Calculated properties

Within HSE06 hybrid DFT, the Ge_Si–S_Si complex in c-elemental silicon is found to have a net spin moment (charge +2) of 0 μB, a net spin moment (charge +1) of 1 μB and a net spin moment (charge 0) of 0 μB.